When the reaction B-N + HCl → B-Cl + H-N of one molecule with one B-N bond in sp²-hybridized amorphous BN (product structure, from one representative bond of length 1.47 Å between the attacked B (bound to 3 N) and the departing N (bound to 3 B, at 110° and 122° to the bond)) is calculated with r2SCAN+rVV10 (remark: the glass is a bond-switching model; the molecule splits at another bond first), the atoms-in-molecules (AIM) charge on the B undergoing attack is 2.23 e, the Bader charge of the leaving nitrogen is -1.91 e, the net atomic charge of the molecule's Cl from Bader analysis is -0.72 e and the Bader effective charge of the H atom that undergoes transfer is 0.42 e.
When the reaction B-O + HBr → B-Br + H-O of one molecule with one B-O bond in BPSG (Si28B6P4O75 model, Si:B:P = 14:3:2) (transition-state structure at a typical bond of length 1.36 Å, where the B under attack has 3 O neighbors and the departing O has 1 B and 1 Si, at 137° to the bond) is calculated with r2SCAN+rVV10 (remark: the glass is a bond-switching model; the attacked bond doesn't fully break), the atoms-in-molecules (AIM) charge on the B undergoing attack is 2.43 e, the Bader charge of the leaving oxygen is -1.55 e, the net atomic charge of the molecule's Br from Bader analysis is -0.60 e and the Bader effective charge of the H atom that undergoes transfer is 0.55 e.